First-principles data

Ti4CuZn, (110) film, about 10 Å thick, with Ni for the outermost Cu
functional: HSE06
calculated band gap: 0.0 eV